formula	space group	case	theory	remark	E_surf [J m-2]
orthorhombic Cu2GeSe3	Imm2	(010) surface, 17.8 Å film	LDA	doubtful: it includes the strain energy of another functional's geometry	0.41
WHfCN(11-20) slab	P3m1	7.4 Å film	PBEsol	-	3.05
anti-K2NiF4-type Sr4Sb2O(100) slab	-	7.4 Å film	PBEsol	-	0.85
intermetallic CdAl5(001) slab	P2/m	14.4 Å film	WC	doubtful: it includes the strain energy of another functional's geometry	0.90
AlIn2P2As(010) slab	Cm	8.2 Å film	PBE+D3	doubtful: it includes the strain energy of another functional's geometry	0.81
L12 Pd3La(111) slab	Pm-3m	12.2 Å film	PBE	-	1.08
orthorhombic nickel germanide(010) slab	Pnma	6.9 Å film	r2SCAN	-	1.61
antifluorite lithia(110) slab	-	14.7 Å film	PBE	-	0.92
aluminium niobate(010) slab	Pbcn	5.6 Å film	revPBE	doubtful: it includes the strain energy of another functional's geometry	0.60
TiSc2SiO7(010) slab	Cm	8.8 Å film	PBEsol	doubtful: it includes the strain energy of another functional's geometry	1.32
ordered Mg0.5Zn0.5O(10-10) slab	R-3m	5.3 Å film	PBE	-	1.48
chalcopyrite ZnSnP2	I-42d	(110) surface, 4.0 Å film	PBE	doubtful: it includes the strain energy of another functional's geometry	0.63
ordered Mg0.5Cd0.5S(110) slab	P4/mmm	13.3 Å film	SevenNet-l3i5 (machine-learned potential)	-	0.25
cesium platinum carbide Cs2PtC2	P-3m1	(11-20) face, 8.6 Å film	PBE	-	0.28
zinc metasilicate(100) slab	C2/m	17.6 Å film	PBEsol	-	1.71
intermetallic MgIn3(100) slab	I4/mmm	9.2 Å film	PBE+D3(BJ)	doubtful: it includes the strain energy of another functional's geometry	0.72
ordered Ge0.5Si0.5O2(010) slab	Pc	14.3 Å film	WC	doubtful: it includes the strain energy of another functional's geometry	1.48
zinc-blende InSb	F-43m	(110) surface, 7.0 Å film	SevenNet-0 (machine-learned potential)	-	0.32
beta-AlPt(110) slab	-	17.3 Å film	LDA	-	1.40
B1 lead(II) sulfide(001) slab	-	9.0 Å film	AM05	-	0.24
nickel tin antimonide Ni3Sn2Sb2	C2/m	(001) face, 15.4 Å film	PBEsol	-	0.87
intermetallic WSn2(0001) slab	P6222	10.0 Å film	r2SCAN	-	0.97
rock-salt silver(I) chloride(110) slab	-	9.6 Å film	r2SCAN	-	0.41
hafnium tantalum niobium carbide HfTa2Nb2C5	Cm	(010) face, 6.7 Å film	PBE	doubtful: it includes the strain energy of another functional's geometry	1.58
CdZnO2	R3m	(11-20) surface, 6.7 Å film	PBE+D3(BJ)	-	1.07
AlGa2As2Sb(100) slab	I-4m2	4.2 Å film	PBEsol	doubtful: it includes the strain energy of another functional's geometry	0.55
V3Ta2CN4(110) slab	I4/mmm	6.3 Å film	PBEsol	-	1.42
ordered K0.8Na0.2Cl(11-20) slab	R-3m	6.6 Å film	PBE	-	0.26
δ-TiH2	Fm-3m	(111) surface, 17.9 Å film	optB88-vdW	doubtful: it includes the strain energy of another functional's geometry	1.49
Al2NP	P3m1	(11-20) surface, 6.9 Å film	MACE-MPA-0+D3(BJ) (machine-learned potential)	-	0.95
manganese iron telluride MnFeTe2	P-3m1	(11-20) face, 6.2 Å film	PET-OMat-S (machine-learned potential)	-	0.54
silver aluminium telluride(110) slab	I-42d	6.6 Å film	PET-MAD-S 1.6+D3(BJ) (machine-learned potential)	-	0.44